Simulation summary

According to r²SCAN+rVV10, Ti2LiS4 [C2/m, No. 12] has a calculated VBM–CBM gap of 0.0 eV.
At the r²SCAN level, zircon-type scandium orthovanadate shows an εs of 18.
At the an optimally tuned hybrid with spin-orbit coupling level, AgSbS16F6 [C2/c] shows a calculated VBM–CBM gap of 4.8 eV.
According to r²SCAN+rVV10, SnMgBi2O6 [P21/c, No. 14] has a formation energy from the elements of -1.9 eV per atom.
According to HSE, VIn3O6 [Ia-3, No. 206] has a calculated VBM–CBM gap of 2.2 eV.
At the r²SCAN+rVV10 level, SnInAgS4 [Imma, No. 74] shows a K0 of 74 GPa.
At the r²SCAN level, YHf2N3 [P63mc] shows an atomic volume of 12 Å3/atom.
At the the bands' velocities (r²SCAN, with PBEsol's spin-orbit correction) level, Sn2Zr5C3 [R-3m, No. 166] shows a r²SCAN intraband plasma frequency with spin-orbit coupling correction, if any of 4.37 eV.
According to phonons at Γ and the response to a field (r²SCAN+rVV10), Sc2GeTe4 [R-3m] (temperature: 600, bands: hse06, carriers: holes, doping: 19) has a static permittivity entered in the AMSET transport calculation of 60.8 and an effective polar phonon frequency in energy units of 20 meV.
According to r²SCAN+rVV10, HgCs2AsI6(1 1 1) surface [Fm-3m, No. 225] has an ionization energy of 5.6 eV.
According to r²SCAN+rVV10, ullmannite-type IrBiSe has a calculated minimum direct band gap of 1.25 eV.
At the HSE level, Ba3Sr4O7 [Immm] shows an ε_inf of 3.52, a min. optical phonon freq. (Γ point) of 53 cm-1 and a top of the phonon spectrum at Γ with the LO–TO correction applied of 455 cm-1.